* the gas-phase reaction Zr(N(CH3)2)4 + SiH(NH2)3 → ZrH(N(CH3)2)3 + Si(NH2)3(N(CH3)2), second reactant: a molecular model of a hydride on nitride; surface modeled: silicon nitride: transition-state theory with Eckart tunneling on r2SCAN-D4//ωB97X-D3(BJ) (remark: not checked against measurements; another of the model's groups binds in the highest saddle, which may lie too low; overstated, as the saddle lies below the reactants) log10 of the rate constant in cm³ molecule⁻¹ s⁻¹ (100 °C, high-pressure limit) -14.4, log10 of the rate constant in cm³ molecule⁻¹ s⁻¹ (200 °C, high-pressure limit) -14.9, log10 of the rate constant in cm³ molecule⁻¹ s⁻¹ (300 °C, high-pressure limit) -15.3, log10 of the rate constant in cm³ molecule⁻¹ s⁻¹ (400 °C, high-pressure limit) -15.6
* the gas-phase ligand exchange SiCl(CH3)3 + Zn(C2H5)2 → Si(CH2CH3)(CH3)3 + Zn(C2H5)Cl: transition-state theory with Eckart tunneling on ωB97M-V//ωB97X-D3(BJ) (remark: not checked against measurements) log10 of the rate constant in cm³ molecule⁻¹ s⁻¹ (100 °C, high-pressure limit) -34.1, log10 of the rate constant in cm³ molecule⁻¹ s⁻¹ (200 °C, high-pressure limit) -30.2, log10 of the rate constant in cm³ molecule⁻¹ s⁻¹ (300 °C, high-pressure limit) -27.7, log10 of the rate constant in cm³ molecule⁻¹ s⁻¹ (400 °C, high-pressure limit) -25.9
* the gas-phase ligand exchange RhCl(CO)2 + Si2H6 → RhH(CO)2 + SiH3SiH2Cl: transition-state theory with Eckart tunneling on PBE0-D3(BJ)//ωB97X-D3(BJ) (remark: not checked against measurements; one step's saddle wasn't found in DFT; overstated, as the saddle lies below the reactants; the pair may be trapped as a complex) log10 of the rate constant in cm³ molecule⁻¹ s⁻¹ (100 °C, high-pressure limit) -9.5, log10 of the rate constant in cm³ molecule⁻¹ s⁻¹ (200 °C, high-pressure limit) -9.6, log10 of the rate constant in cm³ molecule⁻¹ s⁻¹ (300 °C, high-pressure limit) -10.1, log10 of the rate constant in cm³ molecule⁻¹ s⁻¹ (400 °C, high-pressure limit) -10.7
* gas-phase reaction between MoO2I2 and H2 yielding the addition product MoH(O)(OH)I2: transition-state theory with Eckart tunneling on r2SCAN-D4//ωB97X-D3(BJ) (remark: not checked against measurements; may be far slower at low pressure) log10 of the rate constant in cm³ molecule⁻¹ s⁻¹ (100 °C, high-pressure limit) -34.5, log10 of the rate constant in cm³ molecule⁻¹ s⁻¹ (200 °C, high-pressure limit) -30.0, log10 of the rate constant in cm³ molecule⁻¹ s⁻¹ (300 °C, high-pressure limit) -26.9, log10 of the rate constant in cm³ molecule⁻¹ s⁻¹ (400 °C, high-pressure limit) -24.7
* protolytic cleavage of a ligand from WCl6 by CH3CH(CH3)OH yielding W(CH3CH(CH3)O)Cl5 and HCl in the gas phase: transition-state theory with Eckart tunneling on ωB97M-V//ωB97X-D3(BJ) (ωB97X-V for some structures) (remark: this method missed its lab check on rates) log10 of the rate constant in cm³ molecule⁻¹ s⁻¹ (100 °C, high-pressure limit) -22.8, log10 of the rate constant in cm³ molecule⁻¹ s⁻¹ (200 °C, high-pressure limit) -21.2, log10 of the rate constant in cm³ molecule⁻¹ s⁻¹ (300 °C, high-pressure limit) -20.0, log10 of the rate constant in cm³ molecule⁻¹ s⁻¹ (400 °C, high-pressure limit) -19.2
* gas-phase reaction Hf(CH3O)3Cp + SiH3NHSiH3 → Hf(N(SiH3)2)(CH3O)3 + CpH, second reactant: a molecular model of an imide bridge; surface modeled: silicon nitride: transition-state theory with Eckart tunneling on ωB97M-V//ωB97X-D3(BJ) (remark: not checked against measurements) log10 of the rate constant in cm³ molecule⁻¹ s⁻¹ (100 °C, high-pressure limit) -30.6, log10 of the rate constant in cm³ molecule⁻¹ s⁻¹ (200 °C, high-pressure limit) -27.7, log10 of the rate constant in cm³ molecule⁻¹ s⁻¹ (300 °C, high-pressure limit) -25.7, log10 of the rate constant in cm³ molecule⁻¹ s⁻¹ (400 °C, high-pressure limit) -24.3
* gas-phase reaction RuO4 + Si(OH)(OSiH3)3 → RuO3(OSi(OSiH3)3)(OH), second reactant: a molecular model of a lone silanol; surface modeled: silica: transition-state theory with Eckart tunneling on PBE0-D3(BJ)//ωB97X-D3(BJ) (remark: not checked against measurements) log10 of the rate constant in cm³ molecule⁻¹ s⁻¹ (100 °C, high-pressure limit) -30.4, log10 of the rate constant in cm³ molecule⁻¹ s⁻¹ (200 °C, high-pressure limit) -27.2, log10 of the rate constant in cm³ molecule⁻¹ s⁻¹ (300 °C, high-pressure limit) -25.2, log10 of the rate constant in cm³ molecule⁻¹ s⁻¹ (400 °C, high-pressure limit) -23.7
* the gas-phase ligand exchange MoH2Cp2 + Zn(C2H5)2 → MoH(C2H5)Cp2 + ZnH(C2H5): transition-state theory with Eckart tunneling on PW6B95-D3(BJ)//ωB97X-D3(BJ) (remark: not checked against measurements; part of the path wasn't followed, so the barrier may be higher) log10 of the rate constant in cm³ molecule⁻¹ s⁻¹ (100 °C, high-pressure limit) -37.0, log10 of the rate constant in cm³ molecule⁻¹ s⁻¹ (200 °C, high-pressure limit) -32.6, log10 of the rate constant in cm³ molecule⁻¹ s⁻¹ (300 °C, high-pressure limit) -29.7, log10 of the rate constant in cm³ molecule⁻¹ s⁻¹ (400 °C, high-pressure limit) -27.6
* gas-phase reaction MoOF4 + Si(CH3)(OSiH3)3 → Mo(OSi(OSiH3)3)(CH3)F4, second reactant: a molecular model of a methyl; surface modeled: a low-k organosilicate: transition-state theory with Eckart tunneling on r2SCAN-D4//ωB97X-D3(BJ) (remark: not checked against measurements) log10 of the rate constant in cm³ molecule⁻¹ s⁻¹ (100 °C, high-pressure limit) -43.2, log10 of the rate constant in cm³ molecule⁻¹ s⁻¹ (200 °C, high-pressure limit) -37.5, log10 of the rate constant in cm³ molecule⁻¹ s⁻¹ (300 °C, high-pressure limit) -33.7, log10 of the rate constant in cm³ molecule⁻¹ s⁻¹ (400 °C, high-pressure limit) -31.1
* gas-phase ligand exchange between SiCl(CH3)3 and Si2H6 to form SiH(CH3)3 and SiH3SiH2Cl: transition-state theory with Eckart tunneling on r2SCAN-D4//ωB97X-D3(BJ) (remark: not checked against measurements) log10 of the rate constant in cm³ molecule⁻¹ s⁻¹ (100 °C, high-pressure limit) -39.5, log10 of the rate constant in cm³ molecule⁻¹ s⁻¹ (200 °C, high-pressure limit) -34.2, log10 of the rate constant in cm³ molecule⁻¹ s⁻¹ (300 °C, high-pressure limit) -30.7, log10 of the rate constant in cm³ molecule⁻¹ s⁻¹ (400 °C, high-pressure limit) -28.2
* formation of PtH(CH3O)Cl2(CO) from PtCl2(CO) and CH3OH by gas-phase oxidative addition: transition-state theory with Eckart tunneling on PBE0-D3(BJ)//ωB97X-D3(BJ) (remark: the same calculation in ωB97M-V missed its lab check on rates; may be far slower at low pressure; the pair may be trapped as a complex) log10 of the rate constant in cm³ molecule⁻¹ s⁻¹ (100 °C, high-pressure limit) -24.4, log10 of the rate constant in cm³ molecule⁻¹ s⁻¹ (200 °C, high-pressure limit) -22.3, log10 of the rate constant in cm³ molecule⁻¹ s⁻¹ (300 °C, high-pressure limit) -20.9, log10 of the rate constant in cm³ molecule⁻¹ s⁻¹ (400 °C, high-pressure limit) -19.8
* gas-phase reaction of Ta((CH3)3CN)(N(CH3)2)3 with H2O to form the addition product Ta((CH3)3CNH)(N(CH3)2)3(OH): transition-state theory with Eckart tunneling on ωB97M-V//ωB97X-D3(BJ) (remark: not checked against measurements; may be far slower at low pressure) log10 of the rate constant in cm³ molecule⁻¹ s⁻¹ (100 °C, high-pressure limit) -15.0, log10 of the rate constant in cm³ molecule⁻¹ s⁻¹ (200 °C, high-pressure limit) -14.7, log10 of the rate constant in cm³ molecule⁻¹ s⁻¹ (300 °C, high-pressure limit) -14.4, log10 of the rate constant in cm³ molecule⁻¹ s⁻¹ (400 °C, high-pressure limit) -14.2
* formation of IrH(CH2CHCH2)(OH)(CO)3 from Ir(CH2CHCH2)(CO)3 and H2O by gas-phase oxidative addition: transition-state theory with Eckart tunneling on ωB97M-V//ωB97X-D3(BJ) (remark: this method missed its lab check on rates; may be far slower at low pressure) log10 of the rate constant in cm³ molecule⁻¹ s⁻¹ (100 °C, high-pressure limit) -39.1, log10 of the rate constant in cm³ molecule⁻¹ s⁻¹ (200 °C, high-pressure limit) -33.7, log10 of the rate constant in cm³ molecule⁻¹ s⁻¹ (300 °C, high-pressure limit) -30.1, log10 of the rate constant in cm³ molecule⁻¹ s⁻¹ (400 °C, high-pressure limit) -27.6
* gas-phase abstraction pathway from SiH2Cl2 + NH2 to SiHCl2 + NH3: transition-state theory with Eckart tunneling on CCSD(T)//ωB97X-D3(BJ) (remark: this method's rates of abstraction were about tenfold off measurements) log10 of the rate constant in cm³ molecule⁻¹ s⁻¹ (100 °C, high-pressure limit) -15.5, log10 of the rate constant in cm³ molecule⁻¹ s⁻¹ (200 °C, high-pressure limit) -14.9, log10 of the rate constant in cm³ molecule⁻¹ s⁻¹ (300 °C, high-pressure limit) -14.5, log10 of the rate constant in cm³ molecule⁻¹ s⁻¹ (400 °C, high-pressure limit) -14.2
* gas-phase protolysis MoO2Br2 + CH3CH(CH3)OH → MoO2(CH3CH(CH3)O)Br + HBr: transition-state theory with Eckart tunneling on PBE0-D3(BJ)//ωB97X-D3(BJ) (remark: the same calculation in ωB97M-V missed its lab check on rates) log10 of the rate constant in cm³ molecule⁻¹ s⁻¹ (100 °C, high-pressure limit) -18.4, log10 of the rate constant in cm³ molecule⁻¹ s⁻¹ (200 °C, high-pressure limit) -17.8, log10 of the rate constant in cm³ molecule⁻¹ s⁻¹ (300 °C, high-pressure limit) -17.4, log10 of the rate constant in cm³ molecule⁻¹ s⁻¹ (400 °C, high-pressure limit) -17.1
* the gas-phase ligand exchange MoO2F2 + AlH3 → MoH(O)2F + AlH2F: transition-state theory with Eckart tunneling on r2SCAN-D4//ωB97X-D3(BJ) (remark: not checked against measurements; in ωB97M-V at 300 °C it's limited by collisions, so only an upper bound; overstated, as the saddle lies below the reactants; the pair may be trapped as a complex; a second search found a slower path, over a saddle) log10 of the rate constant in cm³ molecule⁻¹ s⁻¹ (100 °C, high-pressure limit) -9.4, log10 of the rate constant in cm³ molecule⁻¹ s⁻¹ (200 °C, high-pressure limit) -9.3, log10 of the rate constant in cm³ molecule⁻¹ s⁻¹ (300 °C, high-pressure limit) -9.3, log10 of the rate constant in cm³ molecule⁻¹ s⁻¹ (400 °C, high-pressure limit) -9.2
* reaction of SiCl4 with Si2H6 to form SiH3SiCl3 and SiH3Cl in the gas phase: transition-state theory with Eckart tunneling on PBE0-D3(BJ)//ωB97X-D3(BJ) (remark: not checked against measurements) log10 of the rate constant in cm³ molecule⁻¹ s⁻¹ (100 °C, high-pressure limit) -48.2, log10 of the rate constant in cm³ molecule⁻¹ s⁻¹ (200 °C, high-pressure limit) -40.9, log10 of the rate constant in cm³ molecule⁻¹ s⁻¹ (300 °C, high-pressure limit) -36.2, log10 of the rate constant in cm³ molecule⁻¹ s⁻¹ (400 °C, high-pressure limit) -32.9
* protolytic elimination of HCl from SnCl4 + CH3OH to form Sn(CH3O)Cl3 in the gas phase: transition-state theory with Eckart tunneling on r2SCAN-D4//ωB97X-D3(BJ) (remark: the same calculation in ωB97M-V missed its lab check on rates) log10 of the rate constant in cm³ molecule⁻¹ s⁻¹ (100 °C, high-pressure limit) -18.6, log10 of the rate constant in cm³ molecule⁻¹ s⁻¹ (200 °C, high-pressure limit) -17.5, log10 of the rate constant in cm³ molecule⁻¹ s⁻¹ (300 °C, high-pressure limit) -16.8, log10 of the rate constant in cm³ molecule⁻¹ s⁻¹ (400 °C, high-pressure limit) -16.3
* formation of CoH(OH)(CO)2(NO) from Co(CO)2(NO) and H2O by gas-phase oxidative addition: transition-state theory with Eckart tunneling on PW6B95-D3(BJ)//ωB97X-D3(BJ) (remark: the same calculation in ωB97M-V missed its lab check on rates; spin-contaminated; may be far slower at low pressure) log10 of the rate constant in cm³ molecule⁻¹ s⁻¹ (100 °C, high-pressure limit) -34.3, log10 of the rate constant in cm³ molecule⁻¹ s⁻¹ (200 °C, high-pressure limit) -29.8, log10 of the rate constant in cm³ molecule⁻¹ s⁻¹ (300 °C, high-pressure limit) -26.9, log10 of the rate constant in cm³ molecule⁻¹ s⁻¹ (400 °C, high-pressure limit) -24.8
* reaction of CuCl with SiH2Cl2 to form Cu(SiHCl2) and HCl in the gas phase: transition-state theory with Eckart tunneling on PBE0-D3(BJ)//ωB97X-D3(BJ) (remark: not checked against measurements) log10 of the rate constant in cm³ molecule⁻¹ s⁻¹ (100 °C, high-pressure limit) -22.2, log10 of the rate constant in cm³ molecule⁻¹ s⁻¹ (200 °C, high-pressure limit) -20.2, log10 of the rate constant in cm³ molecule⁻¹ s⁻¹ (300 °C, high-pressure limit) -18.9, log10 of the rate constant in cm³ molecule⁻¹ s⁻¹ (400 °C, high-pressure limit) -17.9
* formation of PtH2(CH2CHCH2)2 from Pt(CH2CHCH2)2 and H2 by gas-phase oxidative addition: transition-state theory with Eckart tunneling on PW6B95-D3(BJ)//ωB97X-D3(BJ) (remark: the same calculation in ωB97M-V missed its lab check on rates; may be far slower at low pressure) log10 of the rate constant in cm³ molecule⁻¹ s⁻¹ (100 °C, high-pressure limit) -24.5, log10 of the rate constant in cm³ molecule⁻¹ s⁻¹ (200 °C, high-pressure limit) -21.8, log10 of the rate constant in cm³ molecule⁻¹ s⁻¹ (300 °C, high-pressure limit) -20.0, log10 of the rate constant in cm³ molecule⁻¹ s⁻¹ (400 °C, high-pressure limit) -18.8
* gas-phase reaction MoCl5 + C6H5OH → Mo(OC6H5)Cl4 + HCl, second reactant: a molecular model of a phenolic hydroxyl; surface modeled: an oxidised carbon mask, or a resist: transition-state theory with Eckart tunneling on PW6B95-D3(BJ)//ωB97X-D3(BJ) (remark: not checked against measurements) log10 of the rate constant in cm³ molecule⁻¹ s⁻¹ (100 °C, high-pressure limit) -17.5, log10 of the rate constant in cm³ molecule⁻¹ s⁻¹ (200 °C, high-pressure limit) -17.1, log10 of the rate constant in cm³ molecule⁻¹ s⁻¹ (300 °C, high-pressure limit) -16.9, log10 of the rate constant in cm³ molecule⁻¹ s⁻¹ (400 °C, high-pressure limit) -16.7
* protolytic elimination of HCl from PtCl2(CO)2 + CH3OH to form Pt(CH3O)Cl(CO)2 in the gas phase: transition-state theory with Eckart tunneling on PBE0-D3(BJ)//ωB97X-D3(BJ) (remark: the same calculation in ωB97M-V missed its lab check on rates; one step's saddle wasn't found in DFT) log10 of the rate constant in cm³ molecule⁻¹ s⁻¹ (100 °C, high-pressure limit) -28.6, log10 of the rate constant in cm³ molecule⁻¹ s⁻¹ (200 °C, high-pressure limit) -25.6, log10 of the rate constant in cm³ molecule⁻¹ s⁻¹ (300 °C, high-pressure limit) -23.6, log10 of the rate constant in cm³ molecule⁻¹ s⁻¹ (400 °C, high-pressure limit) -22.2
* gas-phase ligand exchange Ni(CH2CHCH2)Cp + AlCl3 → Ni(CH2CHCH2)Cl + AlCpCl2: transition-state theory with Eckart tunneling on r2SCAN-D4//ωB97X-D3(BJ) (remark: not checked against measurements; in ωB97M-V at 300 °C it's limited by the products' separation, so only an upper bound; overstated, as the saddle lies below the reactants) log10 of the rate constant in cm³ molecule⁻¹ s⁻¹ (100 °C, high-pressure limit) -22.9, log10 of the rate constant in cm³ molecule⁻¹ s⁻¹ (200 °C, high-pressure limit) -19.7, log10 of the rate constant in cm³ molecule⁻¹ s⁻¹ (300 °C, high-pressure limit) -17.6, log10 of the rate constant in cm³ molecule⁻¹ s⁻¹ (400 °C, high-pressure limit) -16.1